Computed values

the TiVO4 (110) surface in C2/m (outermost layer O, subsurface O and V) was studied in r2SCAN+U, where its tensile surface stress τ averaged over in-plane directions equals 2.2 N/m. the LiCa2Si3 (010) surface in Pnnm (outermost layer Li, subsurface Ca) was studied in r2SCAN, where its tensile surface stress τ averaged over in-plane directions equals 0.9 N/m. the FeCo6Al5 (001) surface in Cmmm (outermost layer half a plane of Al, subsurface 3 Co) was studied in r2SCAN, where its tensile surface stress τ averaged over in-plane directions equals 2.5 N/m. the PdSn4 (110) surface in Ccce (outermost layer Sn, subsurface Sn and Pd) was studied in r2SCAN, where its tensile surface stress τ averaged over in-plane directions equals -0.1 N/m. Within r2SCAN+rVV10, the SrP15 (1-10) surface in P-1 (outermost layer P, subsurface 2 P (out of 5 P), 2 P, P, 3 P (out of 5 P) and 3 P) is found to have a tensile surface stress τ averaged over in-plane directions of 0.0 N/m. Within r2SCAN, the (001) surface of Ba3Au2In4 in C2/m (ending in Ba over In) is found to have a tensile surface stress τ averaged over in-plane directions of 0.8 N/m. Within r2SCAN, the SrMgAu2Ga2 (10-11) surface in P-3m1 (outermost layer half a plane of Mg, subsurface Au) is found to have a tensile surface stress τ averaged over in-plane directions of 0.6 N/m. Within r2SCAN, the TaIr (100) surface in Pmma (outermost layer TaIr, subsurface TaIr) is found to have a tensile surface stress τ averaged over in-plane directions of 4.7 N/m. Within r2SCAN, the (10-1) surface of TiNb2C3 in C2/m (ending in TiNb2C3 over TiNb2C3) is found to have a tensile surface stress τ averaged over in-plane directions of 3.1 N/m. Within r2SCAN+rVV10, the BiSiTe3 (11-26) surface in P-31m (outermost layer 1.5 Te (out of BiSiTe3), subsurface Si0.5Te1.5 (out of BiSiTe3), BiSi0.5Te1.5 (out of BiSiTe3), BiSiTe1.5 (out of BiSiTe3) and BiSiTe3) is found to have a tensile surface stress τ averaged over in-plane directions of 0.1 N/m. Within r2SCAN, the (01-12) surface of Ca2RhZn3 in R-3m (ending in half a plane of Zn over Ca) is found to have a tensile surface stress τ averaged over in-plane directions of 1.3 N/m. Within r2SCAN+rVV10, the cadmium tin phosphide chalcopyrite (110) surface (outermost layer CdSnP2, subsurface CdSnP2) is found to have a tensile surface stress τ averaged over in-plane directions of 0.6 N/m. the TiAu (100) surface in P4/mmm (outermost layer half a plane of Au, subsurface Ti) was studied in r2SCAN, where its tensile surface stress τ averaged over in-plane directions equals 0.8 N/m. the CaBi3O6 (3-2-12) surface in R-3 (outermost layer half a plane of O, subsurface 2 O (out of 3 O), O (out of 3 O), half a plane of O and O) was studied in r2SCAN, where its tensile surface stress τ averaged over in-plane directions equals -0.3 N/m. Within r2SCAN, the Sc6PS5 (010) surface in C2/m (outermost layer Sc2S2, subsurface Sc2PS) is found to have a tensile surface stress τ averaged over in-plane directions of 1.3 N/m. the NaCl-type rhodium monohydride (111) surface (outermost layer half a plane of H, subsurface Rh) was studied in r2SCAN, where its tensile surface stress τ averaged over in-plane directions equals 2.4 N/m. the Ba3Ga2Al3 (10-11) surface in P6_3/mmc (outermost layer half a plane of Ba, subsurface Ba and Al) was studied in r2SCAN, where its tensile surface stress τ averaged over in-plane directions equals 0.6 N/m. Within r2SCAN, the Ba4GaO (101) surface in P2_1/m (outermost layer Ba, subsurface Ba and Ga) is found to have a tensile surface stress τ averaged over in-plane directions of 0.5 N/m. The (011) surface of Tm-123 (TmBCO) (outermost layer half a plane of O, subsurface O and Cu) was studied in r2SCAN, where its tensile surface stress τ averaged over in-plane directions equals 1.9 N/m. The (110) surface of Pd in Fm-3m (ending in half a plane of Pd over Pd) was studied in r2SCAN, where its tensile surface stress τ averaged over in-plane directions equals 1.8 N/m. the Y3GaO (001) surface in Cmcm (outermost layer half a plane of O, subsurface Y) was studied in r2SCAN, where its tensile surface stress τ averaged over in-plane directions equals -0.8 N/m. the MgRu2Ga2 (100) surface in P4/mbm (outermost layer half a plane of Mg, subsurface Ga) was studied in r2SCAN, where its tensile surface stress τ averaged over in-plane directions equals 1.5 N/m. the Heusler Co2TiSn (110) surface (outermost layer Co2TiSn, subsurface Co2TiSn) was studied in r2SCAN, where its tensile surface stress τ averaged over in-plane directions equals 2.7 N/m. Within r2SCAN, the (21-30) surface of ErCuSn in P63/mmc (ending in half a plane of Er over CuSn) is found to have a tensile surface stress τ averaged over in-plane directions of 0.8 N/m.